Calculated properties

BEEF-vdW predicts that the neutral point defect Y_Sc (site 1 of 3) in YSc3Cu4 (P4/mmm, tetragonal) (32-atom supercell) has a density of states within about 0.4 eV of the Fermi level of 0.844 states/eV per atom.
PBEsol+SOC predicts that the point defect Te_Br in PtBr2I2 (C2/m, monoclinic) (substituted fraction x = 1/10) (remark: doubtful: the moment doesn't fit the electron count, so bands are partly filled on this k-mesh) has a net spin moment of the cell of 0.708 μB, a largest spin moment on one atom of 0.278 μB and a largest orbital moment on one atom, in size of 0.027 μB.
PBEsol gives Zr4TiCrN6 (P3m1, trigonal) a lattice constant a of 3.157 Å and a lattice constant c of 15.00 Å.
rMS-RPBEl gives the neutral point defect V_Ge (site 6 of 6) in SnSi6CGe6 (P1, triclinic) (28-atom supercell) a density of states within about 0.4 eV of the Fermi level of 0.186 states/eV per atom.